DFT results

MgV2O6 in Amm2; r2SCAN meta-GGA; vib. free energy (50 K) 78 meV/atom; vib. free energy (100 K) 76 meV/atom; vib. free energy (200 K) 67 meV/atom; vib. free energy (298 K) 51 meV/atom; vib. free energy (600 K) -31 meV/atom; vib. free energy (1000 K) -194 meV/atom
full-Heusler ScAu$_{2}$Al; r2SCAN meta-GGA; ħω_p 6.3 eV; square root of the mean-square Fermi velocity 0.75 ×10⁶ m/s; ω$_{log}$ 4.6 meV; ħω̄_2 9.4 meV; product λ⟨ω²⟩ of electron-phonon coupling strength and mean-square phonon energy 120 meV²; λ-weighted median phonon energy 3.6 meV
tetragonal Cd$_{2}$OSe in I$\bar{4}$2d; r2SCAN meta-GGA; slope of ω(P) for the highest-energy phonon 10.0 cm-1/GPa; γ$_{i}$ of the highest-frequency mode 1.76; minimum mode Grüneisen parameter γ$_{min}$ (ω ≥ 50 cm-1) -0.8; bulk modulus (K) 75 GPa
Sc2TeSe2 in Immm; r2SCAN+rVV10; minimum scandium–selenium bond distance d$_{min}$ 2.69 angstrom; minimum scandium–tellurium bond distance d$_{min}$ 2.90 angstrom